{"formula": "monoclinic HfO2", "case": "In_Hf-Nb_Hf associate, charge +1, spin 1/2, about C1 symmetry, nucleus: O with 2 Hf at 2.03 to 2.09 Å and 1 In at 2.09 Å, 2.81 Å from the atom with the most spin", "xc": "HSE06", "isotropic hyperfine interaction with the oxygen-17 nucleus [MHz]": -3.31, "uniaxial hyperfine constant b of the oxygen-17 nucleus (A∥ = a + 2b) [MHz]": -3.87, "¹⁷O quadrupolar coupling constant CQ [MHz]": -1.99, "EFG asymmetry parameter η": 0.48, "net unpaired spin inside the atomic Voronoi polyhedron [electrons]": 0.019, "net s-electron spin within the atom's projector augmented-wave sphere [electrons]": 0.001}